Simulation summary

OsCa₂H₆ (space group Fm3̄m), calculated at 300 K by r2SCAN → ω at 50% κph accumulation 84 1/cm, ω at 90% κph accumulation 180 1/cm
LiSrSbS3 (space group P21/c), at 300 K by r2SCAN → ω at 50% κph accumulation 37 1/cm, ω at 90% κph accumulation 87 1/cm